Computed values

The point defect Cu_{Ge} in diamond-cubic Ge (at the measured lattice, charge -1, spin 1, about C3v symmetry, nucleus: Ge with 4 Ge at 2.44 to 2.45 Å, 3.96 Å from the atom with the most spin, mean of 3 alike) was studied in HSE (remark: the ground state is unsure; probably depends on the cell's size; sensitive to the k-mesh; the isotropic part lacks core polarization), where its smallest-magnitude principal value of the ⁷³Ge hyperfine tensor equals -1.40 MHz, its germanium-73 hyperfine tensor eigenvalue with the middle absolute value equals -1.48 MHz and its principal ⁷³Ge HFCC of greatest magnitude equals -3.12 MHz.